Calculated properties

Ge4SSeTe2 (R-3m) | r2SCAN | formation energy 0.0 eV/atom
Al2TiSi (I-4m2) | r2SCAN | formation energy -0.4 eV/atom